DFT results

HSE06 predicts that a (110)-oriented InZnNiPd surface (No. 216) (film 10.9 angstroms in thickness) has a DOS within ~0.2 eV of EF of 0.374 states/eV per atom.

r2SCAN predicts that a (010)-oriented AlIr2Mg2 surface (No. 71) (film 5.6 angstroms in thickness) (remark: doubtful) has a DOS within ~0.2 eV of EF of 0.333 states/eV per atom.

EV93 predicts that a (001)-oriented CoRh4 surface (No. 12) (film 11.2 angstroms in thickness) has a DOS within ~0.2 eV of EF of 1.610 states/eV per atom, a spin polarisation of the electronic states near the Fermi level of -6.63 % and a maximum atom-resolved spin moment of 1.842 Bohr magnetons.

HSE06 predicts that AlZn2SrSi (No. 107) has a DOS within ~0.2 eV of EF of 0.197 states/eV per atom.

PBEsol gives a (0001)-oriented Co surface (No. 166) (film 22.6 angstroms in thickness) a DOS within ~0.2 eV of EF of 0.998 states/eV per atom, a spin polarisation of the electronic states near the Fermi level of -70.12 % and a maximum atom-resolved spin moment of 1.899 Bohr magnetons.

PBEsol predicts that the (110) surface of ScHfP2 (I41/amd) (3.7 Å film) (remark: doubtful) has a DOS within ~0.2 eV of EF of 0.494 states/eV per atom.

r2SCAN gives a slab cut parallel to the (010) plane of Pd4InSb3 (approximately 11 Å thick, indexed in the ordered unit cell, with As on the outermost Sb sites) a DOS within ~0.2 eV of EF of 0.535 states/eV per atom.

LDA gives Zn3TiSc2 (No. 123) a DOS within ~0.2 eV of EF of 1.019 states/eV per atom.

optB88-vdW gives a (010)-oriented BiIn2IrO8 surface (No. 65) (film 6.9 angstroms in thickness) (remark: not the ground state) a DOS within ~0.2 eV of EF of 0.233 states/eV per atom, a spin polarisation of the electronic states near the Fermi level of 36.24 % and a maximum atom-resolved spin moment of 0.843 Bohr magnetons.

vdW-DF3-opt1 predicts that the (110) surface of Ti3V2N4 (C2/m) (11.1 Å film) has a DOS within ~0.2 eV of EF of 0.512 states/eV per atom.

HSEsol gives a slab cut parallel to the (0001) plane of Ga2Mn2Si (approximately 10 Å thick, indexed in the ordered unit cell, with In on the outermost Ga sites) a DOS within ~0.2 eV of EF of 0.466 states/eV per atom, a spin polarisation of the electronic states near the Fermi level of -50.45 % and a maximum atom-resolved spin moment of 3.459 Bohr magnetons.

LDA predicts that a (100)-oriented Pd5Pt surface (No. 12) (film 4.5 angstroms in thickness) has a DOS within ~0.2 eV of EF of 2.369 states/eV per atom.